| compound | space group | system | functional | result |
|---|---|---|---|---|
| tetragonal PbSnTe2 | P4/mmm | (001) in-plane biaxial strain of -2.25% | r²SCAN | energy relative to the unstrained cell 14.95 meV/atom; mean in-plane stress, positive in tension -3.250 GPa |
| trigonal Ga5Al3Se5S3 | P3m1 | uniaxially strained by +1.5% along [1-100], zero transverse strain | rev-vdW-DF2 | energy relative to the unstrained cell 1.438 meV/atom; uniaxial stress, positive in tension 1.413 GPa |
| SrPdCu4 | P-6m2 | -1.5% biaxial strain in the (0001) plane | N12 | energy relative to the unstrained cell 3.622 meV/atom; mean in-plane stress, positive in tension -2.437 GPa |
| Nb7Co6 | R-3m | +1% uniaxial strain along [1-100] | PET-OMAD-S (machine-learned potential) | energy relative to the unstrained cell 0.905 meV/atom; uniaxial stress, positive in tension 2.146 GPa |